Calculated properties

## F-terminated α-Al2O3(0001) (15.3 F/nm²), reaction Al(OiPr)2* + F* + iPrOH(g) → Al(OiPr)3* + HF(g) at a top Al atom (originally bonded to 3 O and 3 F), periodic surface cell, 1.37 nm² in area
RPBE//r²SCAN+rVV10 results
remark: not checked against measurements; a state may be metastable
energy of reaction for ligand uptake: 2.56 eV

## additional S atom in a-Ta2N, in one cell, at the highest saddle of the easiest endless path, with nearby atoms Ta 2.35, Ta 2.40, Ta 2.41, Ta 2.44, Ta 2.60, N 2.68, Ta 2.68 Å away
r2SCAN results
remark: a learned potential made the glass; no mode is imaginary here, as the unstable one also moves the host
frequency of the lowest of three localized S vibrations with the host held fixed: 262 cm^-1
frozen-host S vibrational frequency ν_2 (second of three in ascending order): 375 cm^-1
vibrational frequency ν_max of S (highest of 3 modes, fixed host): 434 cm^-1

## monoclinic ZrO2 in P21/c, Be on Zr's site, net spin 1 μB at charge -1 and 0 μB at charge -2
r2SCAN results
remark: it has rearranged away from the named sites; one charge is never the lowest (negative U); such values missed their lab check
effective phonon energy at charge -1, -1/-2 configuration coordinate: 31 meV
relaxation energy in charge state -2, from the equilibrium geometry of charge state -1: 1.23 eV
Huang–Rhys factor S for relaxation in charge state -2 from the geometry of charge state -1: 27
effective phonon energy at charge -2, -1/-2 configuration coordinate: 40 meV
full width at half maximum of the emission band at 0 K for electron capture at charge -1: 0.62 eV

## amorphous In-Zn oxide (In:Zn = 1:1), Zn atom (bonded to 6 O at 2.05 to 2.25 Å), defect-free, quenched sample 6
HSE06 on r²SCAN geometries results
remark: such values missed their lab check; a learned potential made the glass
⁶⁷Zn quadrupolar coupling constant C_Q: -7.4 MHz

## amorphous indium gallium zinc oxide with an atomic ratio of In:Ga:Zn = 2:1:2, hydroxyl's O at interstitial H (charge +1)
HSE06 ΔSCF on r²SCAN geometries results
remark: a learned potential made the glass; without the cell's charged background, about 0.2 eV higher per unit of positive charge; some sites aren't minima in HSE06; some sites include a lasting rearrangement of the glass
mean O 1s core-level binding-energy shift over 28 sites (relative to the O mean in the defect-free film): 1.45 eV
minimum ΔE_B(O 1s) over 28 sites, referenced to the mean for O in the defect-free film: 0.79 eV
O 1s core-level shift (CLS) from the mean O 1s BE of the defect-free film, maximum across 28 sites: 2.48 eV
ΔE_B(O 1s) relative to the O average in the defect-free film (mean of the 4 sites coordinated to 2 In): 1.13 eV
O 1s XPS binding energy shift from the oxygen average of the defect-free film, mean of the 3 sites coordinated to 2 In and 1 Ga: 1.32 eV
O 1s XPS binding energy shift from the oxygen average of the defect-free film, mean of the 6 sites coordinated to 2 In and 1 Zn: 1.31 eV

## ZnTe in F-43m, #216, interstitial H at the perfect screw dislocation, Burgers vector 1/2⟨110⟩, line along ⟨110⟩, lowest-energy core found, one defect per 17.3 Å of dislocation line
r2SCAN results
nearest-neighbor distance of H at the dislocation core, charge state -1: 1.65 Å
Loewdin partial charge of the hydrogen atom at the dislocation core, for overall defect charge -1: -0.63 e
core-centre distance of the minimum-energy site, charge -1: 1.6 Å
percentage excess in Voronoi volume, in the pristine core, at its preferred site in charge state -1: 5.9 %

## GaN, In–Li defect pair (In_{Ga}–Li_{Ga}), q = -2, point group Cs
r2SCAN results
mean separation of the defect's lithium atom from 4 neighbouring nitrogen atoms: 2.016 Å
total magnetic moment (spin contribution): 0 μB

## dissociation of adsorbed Al(CH3)3 into adsorbed Al(CH3)2 and CH3 on the Al/Ir-terminated IrAl(110) surface bearing 7.8 Cl atoms per nm², slab area 1.02 × 10⁻¹⁴ cm² per cell
RPBE//rev-vdW-DF2 results
remark: this method puts whole depositions too far uphill; the layer rearranges into a higher form than its reference, and a lower one may exist; it may split as it lands
energy change of the surface reaction, each species adsorbed on its own: -0.11 eV

## cubic Y2O3 in Ia-3, #206, Ge–Hf defect pair (Ge_{Y}–Hf_{Y}), charge -1, spin 1/2, on the Y site with 6 O at a mean 2.28 Å and the Y site with 6 O at a mean 2.28 Å, about C1 symmetry, nucleus: Ge with 2 O at 1.91 to 1.95 Å, part of the defect and with the most spin
HSE06 results
C_Q(⁷³Ge): 47.3 MHz
η_Q: 0.83
atomic spin population (Voronoi partitioning): 0.544 electrons
l = 0 projected spin population in the atom's PAW sphere: 0.025 electrons
p-projected spin magnetization within the atom's PAW sphere: 0.258 electrons
d-projected spin magnetization within the atom's PAW sphere: 0.002 electrons

## amorphous indium gallium zinc oxide with an atomic ratio of In:Ga:Zn = 10:1:1, Zn atom (bonded to 4 O and 1 H; to 4 O without the defect; 2.16 Å from the defect) at interstitial H (charge -1; as H on metal; nearest metals In at 1.8 Å, Zn at 2.2 Å, In at 2.8 Å, In at 3.2 Å and In at 3.2 Å)
r2SCAN results
remark: not checked against measurements; a learned potential made the glass; usually not the lowest form at this charge; includes a lasting rearrangement of the glass; without the cell's charged background, about 0.2 eV higher per unit of positive charge; with the core hole its sign may differ
initial-state Zn 1s core-level binding energy shift relative to the Zn average in the defect-free film: -0.24 eV
defect-induced initial-state shift in the Zn 1s binding energy of the same atom: 0.20 eV

## hexagonal La2O3 in P-3m1, #164, F–Sr defect pair (F_{O}–Sr_{La}), charge +1, spin 1/2, on the O site with 6 La at a mean 2.73 Å, about C1 symmetry, nucleus: O with 4 La at 2.36 to 2.52 Å, 2.98 Å from the atom with the most spin
HSE06 results
remark: a lower, rearranged state exists
¹⁷O HFC principal value A_ii (lowest in magnitude): 2.42 MHz
principal component of A(¹⁷O) with the second-largest magnitude: 2.61 MHz
largest-magnitude principal value of the ¹⁷O hyperfine tensor: -23.2 MHz
A_iso^core(¹⁷O): 7.32 MHz

## amorphous indium gallium zinc oxide with an atomic ratio of In:Ga:Zn = 2:3:1, Ga atom (bonded to 4 O; 3.10 Å from the defect) at interstitial H (charge -1; as H on metal; nearest metals Ga at 1.6 Å, In at 2.0 Å, Zn at 3.0 Å, Ga at 3.1 Å and In at 3.5 Å)
r2SCAN results
remark: such values missed their lab check; a learned potential made the glass; usually not the lowest form at this charge; includes a lasting rearrangement of the glass
⁷¹Ga NMR quadrupolar coupling parameter C_Q: 11.3 MHz
asymmetry parameter η of the electric field gradient tensor: 0.37

## gaseous In(NMe3)⁻, triplet, in loosely held pieces, anion of: (trimethylamine)indium
r²SCAN-D4//ωB97X-D3(BJ) results
remark: the singlet is spin-contaminated, so the true gap is probably about twice this; another form is lower in this method
electronic energy difference (singlet minus triplet): 0.10 eV

## reaction 3 Cu(P(CH3)3)Cp(g) + 3/2 [Al(CH3)2Cl]2(g) → Cu3Al(s) + Al(CH3)2Cp(g) + AlCl3(g) + 2 CpH(g) + 3 P(CH3)3(g) + 2 C2H4(g) + H2(g)
rev-vdW-DF2 results
remark: this method missed its lab check, putting depositions too far uphill
ZPE-uncorrected reaction energy (electronic energies only): 2.42 eV
free energy change of the reaction at 200 °C, 1 bar of each gas: -1.32 eV
free energy change of the reaction at 300 °C, 1 bar of each gas: -2.01 eV
free energy change of the reaction at 400 °C, 1 bar of each gas: -2.67 eV

## CH2* → CH* + H* step on Al-terminated D0₂₃-ZrAl3(110)
rev-vdW-DF2 results
r(C···H) of the scissile bond in the transition structure: 1.75 Å
absolute value of the transition-state imaginary frequency, frozen slab: 952 cm^-1
Q_ads^TS (Bader, net): -2.09 e
change in forward activation energy on including zero-point energy: -0.17 eV

## Si3≡Si• dangling bond near the HfO2/Si(001) interface, 0.6 Å into the Si from interface 1, the upper (001) face of Si against HfO2, total charge 0, reaction: Si• + NH3 → Si-NH2 + H
HSE06 results
remark: one path at one site in one model; the bonds that change differ from those named; the released atom ends up bonded, not free; the products have a lower arrangement; not checked against measurements
E_TS − E_FS: 0.80 eV

## prereaction complex for the ligand exchange TaH3Cl2(g) + SiH4(g) → TaH4Cl(g) + SiH3Cl(g), singlet spin state
r²SCAN-D4//ωB97X-D3(BJ) results
remark: not checked against measurements
relative enthalpy at 298 K (vs. separated reactants): -11.9 kJ mol⁻¹

## threefold-coordinated C atom (Si_3≡C•) near the interface of SiO2 on polar 4H-SiC faces, 0.8 Å into the 4H-SiC from interface 2, the C face, (000-1), of 4H-SiC against SiO2, total charge +1, reaction: C-H → bare C + H on a nearby anion
HSE06 results
remark: one path at one site in one model; the products have a lower arrangement; this method missed its lab check
E_TS − E_FS: 0.57 eV

## 3C-SiC, substitutional I on the C site, charge state +1, free-carrier scattering neglected, defect concentration 1 × 10²⁰ cm⁻³
HSE06 (partly with r²SCAN force constants) + T-matrix and Boltzmann transport results
remark: the same calculation in r2SCAN missed its lab check on dopants that give free carriers; the defect's scattering is probably a little low; may not be converged in the phonon mesh; from a small supercell, whose images affect the defect strongly
κ_L at 200 K: 220 W/(m K)
κ_L at 400 K: 151 W/(m K)
κ_L at 600 K: 116 W/(m K)

## an SnS-type monolayer of PbGeS2 (Ge and S above, Pb and S below), in a form that is relaxed from a start with the two planes slid opposite ways, and the metals close together between the chalcogens, on the polar form's lattice
r2SCAN results
remark: not checked against measurements
relative energy (polar phase set to zero): 332.35 meV per 4-atom cell

## reaction Pt(CH3)2(CO)2* → Pt(CH3)2(CO)* + CO* on Si-terminated PtSi(011) (axes b < a < c) precovered with 2.5 H per nm², slab area 1.58 × 10⁻¹⁴ cm² per cell
harmonic transition-state theory on RPBE//rev-vdW-DF2 results
remark: only an estimate, as no saddle converged; may be too fast, as any rise to the separated fragments isn't counted
log10 of the reactive sticking coefficient at 300 °C, neglecting site blocking by the layer: -8.2

## bare Mo(110), surface Mo atom (bonded to 10 Mo, and to 2 C of the adsorbate; 0.1 Å above the adsorbate-free surface's top heavy atom) beside intact adsorbed dicobalt hexacarbonyl tert-butylacetylene, coverage 0.65 per nm²
r²SCAN+rVV10 results
remark: partly dissociated, with a bond stretched by over 18%
min. Mo-Mo bond distance: 2.64 Å
maximum Mo–Mo bond length: 3.23 Å
shortest Mo–C bond length to the adsorbate: 2.13 Å
maximum bond length r_max(Mo–C_ads): 2.25 Å

## Ge, Sn–H defect pair (Sn_{Ge}–H_{i}), spin magnetic moments of 1 and 0 μB in charge states 0 and -1, respectively
HSE06 + one-dimensional multiphonon theory results
remark: one charge is never the lowest (negative U); from an extrapolated curve; such values missed their lab check badly, and real capture can be far faster
σ_p (direct multiphonon, 150 K, q = -1): 2.3e-14 cm²

## IM3 of F⁻-mediated Si-N bond scission in the SiF3-NHSi(CH3)3 cluster (SiCN model) in aqueous solution, 3 further explicit waters, etchant at 1 mol/L, associative path; at this point: adduct
ωB97M-V/SMD//B3LYP-D4 results
Wiberg bond order between the central Si and the leaving N: 0.42
q_IAO(central Si): 1.95 e
IAO atomic charge on the departing N atom: -0.92 e
Si-O Wiberg bond order (new bond): 0.56